Crystal & Space group & Case & Theory & Remark & Result \\
\hline
cubic NiSi$_{2}$ & Fm$\bar{3}$m & V$_{Ni}$ & RPBE + transition-state theory with r2SCAN vibrations & the same calculation in r2SCAN missed its lab check on diffusion in compounds & log₁₀ of the defect's own diffusivity (cm²/s, not multiplied by defect concentration) at 300 °C -17.0 \\
missing silicon atom on the C49 HfSi$_{2}$(001) surface terminated by a mixed hafnium–silicon layer & - & ideal bulk-truncated surface & r2SCAN + transition-state theory with r2SCAN vibrations & this method missed its lab check on pure metals' adatoms; this ideal face wouldn't be stable in equilibrium & log10 of the defect diffusion coefficient in cm²/s at 300 °C perpendicular to [100] -20.4; base-10 logarithm of the surface mass-transport coefficient δD in cm³ s⁻¹ across [100] at 100 °C, stoichiometric material -52.3; base-10 logarithm of the surface mass-transport coefficient δD in cm³ s⁻¹ across [100] at 300 °C, stoichiometric material -37.1; base-10 logarithm of the surface mass-transport coefficient δD in cm³ s⁻¹ across [100] at 400 °C, stoichiometric material -32.9 \\